When substitutional Cd (Cd_Ge) in diamond-cubic germanium in No. 227 (lattice parameters fixed at measured values, defect charge -1, total spin 1/2, approximate point group Cs) is calculated with PBEsol on HSE06 geometries (remark: probably depends on the cell's size; sensitive to the k-mesh), the net unpaired spin on all cadmium atoms combined is 0.06 electrons and the net unpaired spin on all germanium atoms combined is 0.94 electrons.